Computed values

crystal & symmetry & functional & calculated minimum vertical band gap [eV] & experiment \\
\hline
rhombohedral aluminum carbide & R-3m & HSE12 & 3.214 & - \\
ZnSe (zinc selenide) & P6_3mc & SCAN+rVV10 & 1.671 & ZnSe (zincblende, F-43m): band gap 2.67 eV \\